Simulation summary

We ran DFT-r2SCAN on GdNiSi2 [Cmcm] and found that its volume is 16.4 Å³/atom.

We ran DFT-r2SCAN on HfCoGe [Pnma] (without spin polarization) and found that its volume is 14.9 Å³/atom.

When magnesium gallium selenide (MgGa2Se4) [I-4] is calculated with DFT-r2SCAN, the volume is 25.6 Å³/atom.

We ran DFT-r2SCAN on CoInSn [Pnma] and found that its volume is 19.4 Å³/atom.